Calculated properties

The initial uptake of dichlorobis(cyclopentadienyl)hafnium with no inhibitor on bare Cu(111) vs. a-SiO2 (4.1 OH/nm²) (precursor at 10 Pa) was studied in transition-state theory on optB88-vdW//r2SCAN+rVV10 (no better than guessing on published processes) (remark: r2SCAN+rVV10 missed its lab check on sticking probabilities; first steps on ideal surfaces, not a film's selectivity; one patch of a glass that a learned potential made; the limits are for a further step that takes 1 s or no time; the reference surface relaxed to a lower form; the slab has a lower form; this approach missed its lab check on selectivity; uptake on Cu(111) may be too high; uptake on SiO2 may be too low), where its lower estimate of log10 of the relative uptake rate, Cu(111) vs. SiO2, at T = 150 °C equals -9.2, its lower estimate of log10 of the relative uptake rate, Cu(111) vs. SiO2, at T = 250 °C equals -8.5, its lower estimate of log10 of the relative uptake rate, Cu(111) vs. SiO2, at T = 350 °C equals -7.0, its upper limit of log10 of the uptake rate on Cu(111) over that on SiO2 at 150 °C equals -0.9, its upper limit of log10 of the uptake rate on Cu(111) over that on SiO2 at 250 °C equals -0.4 and its upper limit of log10 of the uptake rate on Cu(111) over that on SiO2 at 350 °C equals 0.0.